Crystal & System & Functional & Remark & Shortest Mo-Mo internuclear distance in the cluster [Å] & Nearest-neighbor distance to a surface Ti atom [Å] & Cluster net charge from Bader analysis [e] & m$_s$ of the cluster (Hirshfeld, net) [μ_B] & Metal–support adhesion energy of the whole cluster, with the free cluster held in its adsorbed shape (positive if bound) [eV] \\
\hline
cluster of 6 Mo atoms on the clean Ti termination of TiN(111) & most stable isomer not lying flat on the surface & PBEsol & the slab's magnetism may be an artefact & 2.28 & 2.46 & -2.53 & 0.0 & 18.42 \\